Calculated properties

At the RPBE level, diffusive transport of carbon along the Σ5[001](210) symmetric tilt GB in tungsten (bcc) (remark: the same calculation in r2SCAN missed its lab check) shows a segregation energy from the W lattice interior, most stable bulk site as reference (negative = stable segregation) of -2.61 eV.